DFT results

When the reaction TiCpCl2* → TiCl2* + (Cp)* on Al-terminated γ-TiAl(110) is calculated with rev-vdW-DF2, the length of the breaking Ti-C bond in the transition state is 3.68 Å, the transition-state imaginary-mode wavenumber with immobile slab atoms, sign dropped is 14 cm-1, the net atomic Bader charges summed over the adsorbate in the transition state is -1.29 e and the change in forward activation energy on including zero-point energy is -0.07 eV.

We ran rev-vdW-DF2 on the reaction Ti(CH3CH(CH2)CH3)F3* → TiF3* + CH3CH(CH2)CH3* on Al-terminated Al3Ti(110) (remark: the saddle has no imaginary mode on a rigid slab; the program warned about an electronic state) and found that its length of the breaking Ti-C bond in the transition state is 3.84 Å, its net atomic Bader charges summed over the adsorbate in the transition state is -2.20 e and its change in forward activation energy on including zero-point energy is -0.06 eV.

When the reaction Ti(cyclo[CCHCHCHCH])* → Ti* + cyclo[CCHCHCHCH]* on Si-terminated C49-TiSi2(021) (axes a < c < b) is calculated with rev-vdW-DF2, the length of the breaking Ti-C bond in the transition state is 3.13 Å, the transition-state imaginary-mode wavenumber with immobile slab atoms, sign dropped is 54 cm-1, the net atomic Bader charges summed over the adsorbate in the transition state is -0.27 e and the change in forward activation energy on including zero-point energy is -0.05 eV.